Calculated properties

Substitutional zirconium on the hafnium site in baddeleyite-type hafnium oxide was studied in DFT-HSE06 (remark: shallow levels aren't counted), where its maximum stable charge equals 0 e and its min. stable charge state equals -1 e.